Simulation summary

At the r2SCAN+U+rVV10 level, potassium copper palladium bromide (K₃Cu₂PdBr₉) (P3̄m1) shows a Cu-3d N(EF) per eV per Cu atom of 0.39, a Pd-4d N(EF) per eV per Pd atom of 0.45 and a Br-4p N(EF) per eV per Br atom of 0.25.
At the r2SCAN meta-GGA level, the Ca-La-Pt compound CaLaPt₂ (Fm3̄m) shows a Ca-3d N(EF) per eV per Ca atom of 0.22, a La-5d N(EF) per eV per La atom of 0.74, a La-4f N(EF) per eV per La atom of 0.051 and a Pt-5d N(EF) per eV per Pt atom of 0.15.
According to r2SCAN meta-GGA, Sc6Rh5Au (Cmmm) has a Sc-3d N(EF) per eV per Sc atom of 0.38, a Rh-4d N(EF) per eV per Rh atom of 0.43 and an Au-5d N(EF) per eV per Au atom of 0.13.
According to r2SCAN meta-GGA, the Ba-Ag-Zn-Sn compound BaAgZnSn₂ (I4̄m2) has a Ba-5d N(EF) per eV per Ba atom of 0.39, an Ag-4d N(EF) per eV per Ag atom of 0.063, a Zn-3d N(EF) per eV per Zn atom of 0.009, a Sn-5s N(EF) per eV per Sn atom of 0.026 and a Sn-5p N(EF) per eV per Sn atom of 0.43.
At the r2SCAN+rVV10 level, Sn₃Te₂Se (P3̄m1) shows a Sn-5s N(EF) per eV per Sn atom of 0.001, a Sn-5p N(EF) per eV per Sn atom of 0.006, a Te-5s N(EF) per eV per Te atom of 0.002, a Te-5p N(EF) per eV per Te atom of 0.002 and a Se-4p N(EF) per eV per Se atom of 0.002.
According to r2SCAN meta-GGA, bismuth niobium sulfide (Bi₂Nb₃S₆) (P6₃/mcm) has a Bi-6s N(EF) per eV per Bi atom of 0.017, a Bi-6p N(EF) per eV per Bi atom of 0.19, a Nb-4d N(EF) per eV per Nb atom of 0.86 and a S-3p N(EF) per eV per S atom of 0.10.
At the r2SCAN meta-GGA level, the Hf-Nb-Al compound HfNb₂Al (P2₁/m) shows a Hf-5d N(EF) per eV per Hf atom of 0.95, a Nb-4d N(EF) per eV per Nb atom of 0.77 and an Al-3p N(EF) per eV per Al atom of 0.31.
According to r2SCAN meta-GGA, the Sc-Co-Ga compound Sc₁₂Co₅Ga (Immm) has a Sc-3d N(EF) per eV per Sc atom of 0.48, a Co-3d N(EF) per eV per Co atom of 0.40, a Ga-4s N(EF) per eV per Ga atom of 0.011 and a Ga-4p N(EF) per eV per Ga atom of 0.35.